First-principles data

At the PBEsol level, hexagonal Au2Sb(0001) surface (P6_3/mmc) (4.3 Å thick film) shows a specific surface energy of 1.28 J/m².
At the LDA (VWN) level, monoclinic SrRu2Ga5 (C2/m) shows a computed energy band gap of 0.00 eV.
At the PET-MAD-S 1.6 (machine-learned potential) level, monoclinic SrCaMg2Hg4Al4 (C2/m) shows a cell volume per atom of 22.4 A^3/atom.
At the PBEsol level, Ra2ScSbO6 (Fm-3m) shows a ΔH_f of -2.68 eV/atom.
At the M06-SX level, monoclinic Rb4RhO4 (C2/m) shows a maximum atom-resolved spin moment of 1.778 μB and a median of the energy distribution of optical transitions of 8.488 eV.
According to PET-OMat-S (machine-learned potential), a neutral vacancy on the N sublattice (site 2 of 3) in tetragonal ScGa3Al2N6 (P-4m2) (48-atom simulation cell, with respect to the elemental phases) has a formation energy E_f of 3.38 eV.
At the HSE06 level, the (110) surface of Co2P2O7 (C2/m) (5.0 Å film) (remark: doubtful: two programs disagree under PBEsol) shows a computed energy band gap of 4.23 eV.
At the TM level, Zr replacing Hf (next to 12 Al, 1 Hf and 3 Ti) in rhombohedral Hf3TiAl8 (R3m) (1 in every 12 substituted) shows an average DOS within approximately ±0.4 eV of the Fermi level of 0.409 states/eV per atom.
At the r2SCAN level, Ge substituting for Ga (site 2 of 4) in Ga4AlP3Sb2 (Cm) (1 in 12) shows a substitutional energy of 1.58 eV.
At the r2SCAN level, a neutral vacancy on the C sublattice in monoclinic NiC2O4 (P2_1/c) (28-atom host supercell) (remark: not the ground state) shows a computed largest eigenvalue gap in the neighborhood of the Fermi level of 1.791 eV and a computed HOMO-LUMO energy gap ΔE_HL of 1.791 eV.
At the r2SCAN-L level, rhombohedral Sc4HfN4 (R-3m) shows an average DOS within approximately ±0.4 eV of the Fermi level of 0.367 states/eV per atom.
According to HSE06+D3(BJ), a freestanding sheet of monoclinic In4S3Se3 (Pm) (2-layer slab) (remark: doubtful) has an electron affinity of 4.25 eV.
At the r2SCAN+rVV10 level, Sc substituting for Sr (7-fold site) in Sr4HgPb2 (R-3m) (1 in 16) shows a substitutional energy of 1.39 eV.
At the PBEsol level, orthorhombic Fr2Pd3Te4 (Fmmm) shows a harmonic average of the effective mass of holes over crystal directions of 0.696 mₑ, a G_Hill of 7.61 GPa, a modulus of elasticity (Hill average) of 19.90 GPa, a ν (Hill average) of 0.307 and a longitudinal wave velocity of the polycrystalline aggregate of 1.967 km s⁻¹.
According to r2SCAN, trigonal RbNaPb2As2(11-20) surface (P3m1) (6.4 Å thick film) has an electron affinity of 3.15 eV.
According to WC, monoclinic Y2Ge3 (C2/m) has an average DOS within approximately ±0.4 eV of the Fermi level of 0.386 states/eV per atom.
At the PBEsol level, monoclinic Pb3STeSe (C2/m) shows a B_0 of 51 GPa.
In experiments on undoped CdSnO3 (ilmenite, R-3), the band gap is 3.07 eV. According to HSE06, Cr replacing Sn in ilmenite CdSnO3 (1 in every 8 substituted) (remark: doubtful) has a computed largest eigenvalue gap in the neighborhood of the Fermi level of 2.406 eV.
According to HSEsol, YbNi2Si2 (Fmmm) has an average DOS within approximately ±0.4 eV of the Fermi level of 0.521 states/eV per atom.
According to r2SCAN, a neutral Pd interstitial in orthorhombic Zr3Pd3Zn2Al (Amm2) (27-atom simulation cell, with respect to the elemental phases) has a formation energy E_f of 1.11 eV.
According to PET-OMat-S (machine-learned potential), orthorhombic Mg3RuPd2InGe2 (Amm2) has a B_0 of 92 GPa.
At the HSE06 level, tetragonal MgGa2GeN4 (I-42m) shows a computed largest eigenvalue gap in the neighborhood of the Fermi level of 3.432 eV and a computed HOMO-LUMO energy gap ΔE_HL of 3.432 eV.
According to PBEsol, cubic DyS (Fm-3m) (remark: not the ground state) has a cell volume per atom of 20.9 A^3/atom.
At the HSE06 level, a neutral vacancy on the Al sublattice (site 3 of 4) in monoclinic ScAlN2 (Pm) (32-atom host supercell) (remark: doubtful: the cell, or its vacuum, may be too small for this result) shows a computed largest eigenvalue gap in the neighborhood of the Fermi level of 1.708 eV, a computed HOMO-LUMO energy gap ΔE_HL of 1.708 eV, a net magnetic moment of the simulation cell (spin only) of 1 μB and a maximum atom-resolved spin moment of 0.300 μB.
At the HSE06 level, SiGe3O8 (P21212) shows a computed energy band gap of 5.96 eV.
According to PBEsol+SOC, Nb replacing Mo in Chevrel phase CeMo6S8 (1 in every 12 substituted) (remark: doubtful) has a net magnetic moment of the simulation cell (spin only) of 0.133 μB, a maximum atom-resolved spin moment of 0.125 μB and a maximum magnitude of the site-projected orbital moment of 0.106 μB.
According to HSE06, tetragonal Y10CdAg (I4/mmm) has a cell volume per atom of 31.2 A^3/atom.
At the PBEsol level, ReGe5N6O3 (P1) (far pair) shows a net magnetic moment of the simulation cell (spin only) of 2 μB, a maximum atom-resolved spin moment of 0.397 μB and an energy of the pair relative to the two isolated defects of -0.099 eV.
At the PBEsol level, monoclinic GdTaO4 (P2/c) shows a maximum atom-resolved spin moment of 6.803 μB.
At the r2SCAN level, tetragonal SrPdAuSn2 (P4/nmm) shows a cell volume per atom of 24.0 A^3/atom.
At the r2SCANh level, cubic Zr3Au2Al (Fd-3m) shows a computed HOMO-LUMO energy gap ΔE_HL of 0.000 eV.
At the BEEF-vdW level, a (001) film of LaIrGe2 (about 9 Å thick, with Pt for the outermost Ir) shows a workfunction of 4.11 eV.